Relaxed structures from a DFT study of a free-standing 1 nm thick (0001) film of Cu2Al3 (P-3m1); 10 atomic layers, both faces Al-terminated and cut 0.95 Å above the next Cu layer

They can include metastable forms, forms that only their symmetry keeps from distorting, and reference structures, such as a clean host or a free molecule. Many lattices were held, and may come from another functional.

A bulk crystal (Cu2Al3), relaxed in r2SCAN with the lattice free:
{"group": "P-3m1", "cell": {"a": 4.096, "c": 4.99}, "sites": [["Al", "1a", 0, 0, 0], ["Al", "2d", "1/3", "2/3", 0.3502], ["Cu", "2d", "1/3", "2/3", 0.8401]]}

A bulk crystal (Cu2Al3), relaxed in PBEsol with the lattice free:
{"group": "P-3m1", "cell": {"a": 4.096, "c": 4.99}, "sites": [["Al", "1a", 0, 0, 0], ["Al", "2d", "1/3", "2/3", 0.3513], ["Cu", "2d", "1/3", "2/3", 0.8418]]}

A bulk crystal (Cu2Al3), relaxed in RPBE with the lattice free:
{"group": "P-3m1", "cell": {"a": 4.175, "c": 5.092}, "sites": [["Al", "1a", 0, 0, 0], ["Al", "2d", "1/3", "2/3", 0.3515], ["Cu", "2d", "1/3", "2/3", 0.8398]]}

A film (6 Al and 4 Cu atoms), relaxed in PBEsol:
10
Lattice="4.0963 0 0 2.0481 3.5475 0 0 0 23.5" pbc="T T F"
Al 4.096 2.365 7.52
Cu 2.048 1.182 8.388
Al 0 0 9.137
Cu 4.096 2.365 10.069
Al 2.048 1.182 10.973
Al 4.096 2.365 12.527
Cu 2.048 1.182 13.431
Al 0 0 14.363
Cu 4.096 2.365 15.112
Al 2.048 1.182 15.98

A film (6 Al and 4 Cu atoms), relaxed in r2SCAN:
10
Lattice="4.0963 0 0 2.0481 3.5475 0 0 0 23.5" pbc="T T F"
Al 4.096 2.365 7.52
Cu 2.048 1.182 8.391
Al 0 0 9.126
Cu 4.096 2.365 10.067
Al 2.048 1.182 10.973
Al 4.096 2.365 12.527
Cu 2.048 1.182 13.433
Al 0 0 14.374
Cu 4.096 2.365 15.109
Al 2.048 1.182 15.98
